CdHgZn₃Se₅ in #44 was studied in Stillinger-Weber (force field) (remark: without LO-TO splitting), where its top optical phonon equals 322 cm⁻¹.
NbW₂MoSi₈ in #65 was studied in PET-OMat-S (machine-learned potential) (remark: without LO-TO splitting), where its top optical phonon equals 419 cm⁻¹.
FeCu₂Ga₄ in #139 (-1% biaxial strain in the (100) plane) was studied in DFT-HSE06 (remark: without LO-TO splitting), where its top optical phonon equals 307 cm⁻¹.
Within PET-OMat-S (machine-learned potential), Sr₃BrCl₅ in #38 (remark: without LO-TO splitting) is found to have a top optical phonon of 200 cm⁻¹.
Within DFT-HSE06, LiCuGa₂Se₂S₂ in #5 (+2.4% biaxial strain in the (010) plane, other dimensions held) (remark: without LO-TO splitting) is found to have a top optical phonon of 331 cm⁻¹.
Within r2SCAN+D3(BJ), POF in #33 (remark: without LO-TO splitting) is found to have a top optical phonon of 932 cm⁻¹.
Rb₂K₂BeAsP in #160 (-3% uniaxial strain along [11-20]) was studied in DFT-r2SCAN (remark: without LO-TO splitting), where its top optical phonon equals 839 cm⁻¹.
Co2Zn2Ge in P-3m1 (-2.4% uniaxial strain along [11-20], other dimensions held) was studied in DFT-HSE06 (remark: without LO-TO splitting), where its top optical phonon equals 316 cm⁻¹.
Within DFT-PBEsol, LaLuAg2Cu2Zn6 in Imm2 (+1.6% biaxial strain in the (010) plane) (remark: without LO-TO splitting) is found to have a top optical phonon of 237 cm⁻¹.
Zr4Ge2CN in P-3m1 was studied in DFT-HSE06 (remark: without LO-TO splitting), where its top optical phonon equals 585 cm⁻¹.
L12 Pt3In in Pm-3m (+1.6% biaxial strain in the (111) plane) was studied in DFT-r2SCAN (remark: without LO-TO splitting), where its top optical phonon equals 178 cm⁻¹.
A15 Ta3Au in Pm-3n (+1% uniaxial strain along [001]) was studied in HSE12s (remark: without LO-TO splitting), where its top optical phonon equals 252 cm⁻¹.
Within DFT-PBEsol, MgZrO₃ in #148 (remark: without LO-TO splitting) is found to have a top optical phonon of 649 cm⁻¹.
L10 TaIr (+1.5% uniaxial strain along [100]) was studied in DFT-r2SCAN (remark: without LO-TO splitting), where its top optical phonon equals 173 cm⁻¹.
SrCaHf₂N₄ in #99 (+0.8% biaxial strain in the (001) plane) was studied in r2SCAN+D3(BJ) (remark: without LO-TO splitting), where its top optical phonon equals 768 cm⁻¹.
Within rev-vdW-DF2, SnSeTe in #164 (remark: without LO-TO splitting) is found to have a top optical phonon of 158 cm⁻¹.
Li2GeSe3 in Imm2 was studied in DFT-HSE06 (remark: without LO-TO splitting), where its top optical phonon equals 360 cm⁻¹.
BaGaAlSe₄ in #125 was studied in rVV10 (remark: without LO-TO splitting), where its top optical phonon equals 368 cm⁻¹.
Within SevenNet-l3i5 (machine-learned potential), La₂Pt₄ZnAg₃ in #21 (+2% biaxial strain in the (100) plane) (remark: without LO-TO splitting) is found to have a top optical phonon of 175 cm⁻¹.
Within PET-OMat-S (machine-learned potential), In₄PBi₃ in #215 (on the lattice of In4AsBi3) (remark: without LO-TO splitting) is found to have a top optical phonon of 236 cm⁻¹.
Within DFT-PBEsol, MnCo₂Ge in #225 (-4.5% biaxial strain in the (001) plane) (remark: without LO-TO splitting) is found to have a top optical phonon of 290 cm⁻¹.
Within DFT-PBEsol, Sc₂Co in #140 (remark: without LO-TO splitting) is found to have a top optical phonon of 253 cm⁻¹.
GaAl₃As₃Sb in #8 (-0.5% biaxial strain in the (100) plane) was studied in DFT-HSE06 (remark: without LO-TO splitting), where its top optical phonon equals 366 cm⁻¹.
Within DFT-r2SCAN, Mo₂Pd₅Ir in #38 (+2.25% shear strain between [100] and [001]) (remark: without LO-TO splitting) is found to have a top optical phonon of 231 cm⁻¹.
Within optPBE-vdW, Sr2CN2F2 in P-3m1 (-1% uniaxial strain along [1-100]) (remark: without LO-TO splitting) is found to have a top optical phonon of 2075 cm⁻¹.
Na₄InI₅ in #71 (on the lattice of Na4AgI5) was studied in DFT-r2SCAN (remark: without LO-TO splitting), where its top optical phonon equals 173 cm⁻¹.
YIr₃B₂ in #191 was studied in PET-OMat-S (machine-learned potential) (remark: without LO-TO splitting), where its top optical phonon equals 634 cm⁻¹.
Within DFT (LDA), LiCaN in #131 (remark: without LO-TO splitting) is found to have a top optical phonon of 797 cm⁻¹.
Se in #12 was studied in r2SCAN+D3(BJ) (remark: without LO-TO splitting), where its top optical phonon equals 393 cm⁻¹. Measurements on Se (trigonal, P3121) find a highest zone-centre phonon of 237 cm⁻¹ (A1 Raman).
HfGeO₄ in #88 (+2.4% uniaxial strain along [100], other dimensions held) was studied in DFT-r2SCAN (remark: without LO-TO splitting), where its top optical phonon equals 774 cm⁻¹.
V₅Au in #65 was studied in DFT-r2SCAN (remark: without LO-TO splitting), where its top optical phonon equals 293 cm⁻¹.
Within DFT-PBEsol, CaPtWO₆ in #149 (remark: without LO-TO splitting) is found to have a top optical phonon of 746 cm⁻¹.